Computed values

[r2SCAN meta-GGA] Mn4SiB4 [Immm]: mass density = 6.20 g/cm3, formation energy with respect to competing phases = 71 meV per atom, cohesive energy = 5.05 eV/atom, D(EF) = 0.23 per eV per atom